HSE06 on r2SCAN geometries run on amorphous InGaZnO4 with a low mass density of 5.24 g cm⁻³, O atom (bonded to 1 In, 1 Ga and 1 Zn; 2.40 Å from the defect) at an O vacancy (charge 0; the missing O was bonded to 1 In, 1 Ga and 1 Zn; nearest metals Zn at 1.7 Å, In at 1.7 Å, Ga at 2.8 Å, In at 3.1 Å and Ga at 3.3 Å) (remark: such values missed their lab check; a learned potential made the glass) finished: electric quadrupole coupling constant C_Q of the O-17 nucleus = 4.85 MHz
r2SCAN+rVV10 run on methylated amorphous SiO2 with 2.8 Si-CH3/nm² and 1.4 OH/nm² (model of SiOCH), reaction C4H11O3Si* + H* → C4H10 + H2O3Si* at a full inhibitor layer of butyltrihydroxysilane (bound by Si(nBu)(OH)3 → SiC4H11O3* + H*; 2.8 per nm²), surface cell area 1.45 nm² (remark: this method missed its lab check on layers' densities and losses; one patch of a glass that a learned potential made; the slab may have a lower form) finished: barrier height = 2.52 eV, ΔE_r (products adsorbed on the surface) = -0.89 eV, ΔE_r (gaseous product desorbed) = -0.46 eV, gaseous product desorption energy = 0.43 eV